DFT results

TPSS gives a neutral Tc vacancy in CaTcF6 (Fm-3m) (32-atom cell) (remark: doubtful: the average over energy may be far from the value at the Fermi level itself, and can even change the other way) a density of states within about 0.4 eV of the Fermi level of 1.365 states/eV per atom.

vdW-DF-cx gives tetragonal InPt$_{2}$La$_{2}$ (P4/mbm, no. 127) a density of states within about 0.4 eV of the Fermi level of 0.635 states/eV per atom.

DFT-r2SCAN gives Sn substituting for Co in RhCo8S8 (I4/mmm) (1 in 16) a density of states within about 0.4 eV of the Fermi level of 0.519 states/eV per atom.

DFT-r2SCAN predicts that a neutral Cd vacancy in rhombohedral OsCdF$_{6}$ (R$\bar{3}$, no. 148) (periodic cell with 32 atoms) (remark: doubtful: the run may have ended in a false, metastable or unconverged electronic or spin state) has a density of states within about 0.4 eV of the Fermi level of 0.234 states/eV per atom and a spin polarisation near the Fermi level of -100 %.

DFT-PBEsol predicts that a neutral Sr vacancy (site 2 of 2) in rhombohedral CuSr$_{2}$Si (R3m, no. 160) (periodic cell with 28 atoms) has a density of states within about 0.4 eV of the Fermi level of 0.694 states/eV per atom.

MS-B86bl predicts that a neutral In self-interstitial in tetragonal Sn$_{4}$InPd$_{3}$La$_{2}$ (P$\bar{4}$m2, no. 115) (periodic cell with 30 atoms) has a density of states within about 0.4 eV of the Fermi level of 0.405 states/eV per atom.

r2SCAN+rVV10 gives orthorhombic GaCuZr (Pnma, no. 62) a density of states within about 0.4 eV of the Fermi level of 0.641 states/eV per atom.

r2SCAN+SOC gives cubic CaSrBa$_{2}$ (F$\bar{4}$3m, no. 216) a density of states within about 0.4 eV of the Fermi level of 1.389 states/eV per atom.